Computed values

With r2SCAN, we obtain for RbTe (Pbam) (remark: doubtful) a static permittivity of 8.9. Calculations on MgGeF6 (Fm-3m, cubic) with SOGGA yield a static permittivity of 4.7. Calculations on Be7HgS5Se3 (P3m1, trigonal) with PBEsol (remark: doubtful) yield a static permittivity of 9.2. Calculations on WAlLuO6 (P312, trigonal) with PBEsol yield a static permittivity of 23.7. Calculations on CaSrNCl (R-3m, rhombohedral) with r2SCAN yield a static permittivity of 13.1. Calculations on InNaRb2Br4 (P2/m, monoclinic) with PBEsol yield a static permittivity of 9.5. Calculations on YLiS2 (I41/amd, tetragonal) (-1.6% (001) biaxial strain) with r2SCAN yield a static permittivity of 25.6. With PBEsol, we obtain for TlYSe2 (P63/mmc, hexagonal) (biaxially strained by +2% in the (0001) plane, cell otherwise fixed) a static permittivity of 23.9. Calculations on β-Ge3N4 (P63/m) (-3% biaxial strain in the (10-10) plane) with PBEsol yield a static permittivity of 10.5. When Ge3N4 (phase not stated) is measured, the static permittivity is 6.5 (film). Calculations on SrV2O6 (C2/m) (at 2 GPa) with PBEsol yield a static permittivity of 24.7. With r2SCAN, we obtain for Ta2La4Na2S11O (P1, triclinic) a static permittivity of 26.6. Calculations on ordered Rb2Se0.5Te0.5 (R-3m, rhombohedral) with r2SCAN yield a static permittivity of 5.7. Calculations on ScAg2F5 (Immm, orthorhombic) with PBEsol yield a static permittivity of 10.8. Calculations on CaKI2Br (P1, triclinic) (+1% (001) biaxial strain) with r2SCAN yield a static permittivity of 5.9. Calculations on YRbSTe (R3m, rhombohedral) with PBEsol yield a static permittivity of 13.1. Calculations on AgNa2RbO2 (Pnnm, orthorhombic) with r2SCAN yield a static permittivity of 9.1. Calculations on SnBaF6 (Fm-3m, cubic) (+1.6% (001) biaxial strain) with r2SCAN yield a static permittivity of 4.7. Calculations on BiAgF4 (I41/amd, tetragonal) with r2SCAN+D4 yield a static permittivity of 31.5. With PBEsol, we obtain for TiAg3F7 (R3m, rhombohedral) (uniaxial strain ∥ [11-20]: -2%) a static permittivity of 11.1. With r2SCAN+D3(BJ)-ATM, we obtain for BiOF (P63mc, hexagonal) a static permittivity of 126.6. With PBEsol+D3(BJ)-ATM, we obtain for TaCsF6 (Fm-3m, cubic) a static permittivity of 3.6. Calculations on RbMgCl3 (Pm-3m) with r2SCAN yield a static permittivity of 8.5. Calculations on ZnLuPO (R-3m, rhombohedral) (uniaxial strain ∥ [1-100]: -2.4%) with r2SCAN (remark: doubtful) yield a static permittivity of 17.7. With PBEsol, we obtain for SrCaNBr (R-3m) a static permittivity of 14.6. With PBEsol, we obtain for Al2GeSe (I-42d, tetragonal) (+2% (001) biaxial strain) (remark: doubtful) a static permittivity of 14.4. With PBEsol, we obtain for MgCs2I3Br (Immm, orthorhombic) a static permittivity of 8.4. Calculations on GaInOSe2 (Cc, monoclinic) with PBEsol yield a static permittivity of 9.8. With PBEsol, we obtain for In2Sc2YN5 (Cm, monoclinic) (+3% (001) biaxial strain) (remark: doubtful) a static permittivity of 84.3. Calculations on Ca2AsF (Pmmn, orthorhombic) with PBEsol (remark: doubtful) yield a static permittivity of 15.1. With r2SCAN, we obtain for Ta2CdO6 (Imm2, orthorhombic) a static permittivity of 127.2. With r2SCAN, we obtain for ordered Cd0.5Zn0.5Sn0.5Ge0.5Se2 (Pm, monoclinic) (remark: doubtful) a static permittivity of 17.0. Calculations on ordered Cs1.5Rb0.5Te (P-4m2, tetragonal) (+0.75% (001) biaxial strain) with r2SCAN yield a static permittivity of 5.9.